First-principles data

HfVTi2O8 in P422 by DFT (PBE) => highest spin magnetic moment among all atomic sites 1.054 Bohr magnetons
La2FeAlO6 in Fm-3m, at 6 GPa by DFT (PBE) => highest spin magnetic moment among all atomic sites 3.989 Bohr magnetons
orthorhombic EuY2Pt3Ge3 in Imm2 by PBE+U => highest spin magnetic moment among all atomic sites 6.670 Bohr magnetons
monoclinic Hf2TiVO8 in Cm by DFT (PBEsol) => highest spin magnetic moment among all atomic sites 0.948 Bohr magnetons
tetragonal BaMnPBi in I4/mmm by DFT (PBEsol) => highest spin magnetic moment among all atomic sites 3.295 Bohr magnetons
NiO in R-3m by revPBE => highest spin magnetic moment among all atomic sites 1.328 Bohr magnetons; vs experimental value: ordered moment 1.8 μB (NaCl type, rhombohedrally distorted, for Ni)
orthorhombic NbTi3O8 in C222, +4.5% shear, axes [100] and [010] by DFT (PBE) => highest spin magnetic moment among all atomic sites 0.164 Bohr magnetons, elastic strain energy 3.233 meV/atom, shear stress component 1.933 GPa
ilmenite-type SnMnO3 by revPBE => highest spin magnetic moment among all atomic sites 4.564 Bohr magnetons
tetragonal Cr2MnF12 in I-42d by PBE+U => highest spin magnetic moment among all atomic sites 4.620 Bohr magnetons
triclinic ordered Na0.75Li0.25FeSe2 in P1 by DFT (PBE) (remark: doubtful) => highest spin magnetic moment among all atomic sites 3.133 Bohr magnetons
trigonal LaGdO3 (lanthanum gadolinium oxide) in P3m1 by HSE06 hybrid DFT => highest spin magnetic moment among all atomic sites 6.847 Bohr magnetons
orthorhombic Cr2GeO4F2 in Pnma by DFT (PBEsol) (remark: not the ground state) => highest spin magnetic moment among all atomic sites 2.329 Bohr magnetons